wurtzite GaN with Sr on 4.17% of the cation sites and Ti on 4.17% of the cation sites, stress-free, one quasi-random Ga44Sr2Ti2N48 cell | hybrid DFT (HSE06) (remark: this method missed its lab check) | theoretical Eg (counting any defect levels): 2.97 eV